Calculated properties

formula; space group; system; functional; remark; result
Fe2CoNi2Ir7; Cmmm; 1/1 SL; BEEF-vdW; -; "average DOS within approximately ±0.4 eV of the Fermi level 1.152 states/eV per atom; spin polarisation in the vicinity of the Fermi level 2.23 %; largest local spin magnetic moment μ_spin 2.527 μ_B"
Cu5Sn; R32; -; GGA-PBEsol; -; average DOS within approximately ±0.4 eV of the Fermi level 0.291 states/eV per atom
CsCl-type MgY; -; -; LAK; -; average DOS within approximately ±0.4 eV of the Fermi level 0.910 states/eV per atom
TaWRh4Ni2; Amm2; 1 + 1 superlattice; HSE06 hybrid DFT; -; average DOS within approximately ±0.4 eV of the Fermi level 0.438 states/eV per atom
Cu3In; Pmmn; -; HISS; -; average DOS within approximately ±0.4 eV of the Fermi level 0.246 states/eV per atom
MnRuAs4; P2/m; -; GGA-PBEsol; -; "average DOS within approximately ±0.4 eV of the Fermi level 0.378 states/eV per atom; spin polarisation in the vicinity of the Fermi level -56.94 %; largest local spin magnetic moment μ_spin 1.090 μ_B"
A15 Mo3Al; Pm-3n; -; v2-sregTM; -; average DOS within approximately ±0.4 eV of the Fermi level 0.438 states/eV per atom
In2Au4BiSb; Amm2; 2/2 SL; BEEF-vdW; -; average DOS within approximately ±0.4 eV of the Fermi level 0.413 states/eV per atom
Cu5Al; P-62m; -; LDA (VWN); -; average DOS within approximately ±0.4 eV of the Fermi level 0.290 states/eV per atom
YbNiPtAs2; Cmme; 1/1 SL; DFT-LDA; doubtful; average DOS within approximately ±0.4 eV of the Fermi level 0.486 states/eV per atom
Mg4CoCu3; P4/mmm; -; GGA-PBEsol; -; "average DOS within approximately ±0.4 eV of the Fermi level 0.484 states/eV per atom; spin polarisation in the vicinity of the Fermi level -21.83 %; largest local spin magnetic moment μ_spin 0.917 μ_B; MAE (positive for easy axis) -0.001 meV/atom; E_MCA/V (easy axis positive) -0.014 MJ/m³; orbital magnetic moment of the most magnetic element 0.084 μ_B"
orthorhombic Cu2GeSe3; Imm2; -; GGA-PBEsol; -; average DOS within approximately ±0.4 eV of the Fermi level 0.198 states/eV per atom
Rh2PtAl4; R-3m; -; MS2; -; average DOS within approximately ±0.4 eV of the Fermi level 0.285 states/eV per atom
ordered Zr0.5Ti0.5Te; P-6m2; 2/2 SL; GGA-PBEsol; -; average DOS within approximately ±0.4 eV of the Fermi level 0.388 states/eV per atom
RhAuCd4; P4/mmm; -; r²SCAN-L; -; average DOS within approximately ±0.4 eV of the Fermi level 0.346 states/eV per atom
Hf4CN2; I-4m2; -; GGA-PBEsol; -; average DOS within approximately ±0.4 eV of the Fermi level 0.479 states/eV per atom
Y2AuPb; P21/m; -; OFR2; -; average DOS within approximately ±0.4 eV of the Fermi level 0.768 states/eV per atom
NbPtSi; Pnma; -; WC; -; average DOS within approximately ±0.4 eV of the Fermi level 0.574 states/eV per atom
MnFeNi4Si2; P4/mmm; -; GGA-PBEsol; -; "average DOS within approximately ±0.4 eV of the Fermi level 0.814 states/eV per atom; spin polarisation in the vicinity of the Fermi level -36.05 %; largest local spin magnetic moment μ_spin 2.895 μ_B"
Ti2ON; P-62m; 1/1 SL; GGA-PBEsol; -; average DOS within approximately ±0.4 eV of the Fermi level 0.537 states/eV per atom
CaCuBi; F-43m; -; r²SCAN+D4; -; average DOS within approximately ±0.4 eV of the Fermi level 0.067 states/eV per atom
MoAsP; Pmc21; 1 + 1 superlattice; vdW-DF-C09; -; average DOS within approximately ±0.4 eV of the Fermi level 0.227 states/eV per atom
NbIrSi; Pnma; -; r2SCAN meta-GGA; -; average DOS within approximately ±0.4 eV of the Fermi level 0.333 states/eV per atom
delta1-MoN; -; -; r2SCAN meta-GGA; -; average DOS within approximately ±0.4 eV of the Fermi level 0.549 states/eV per atom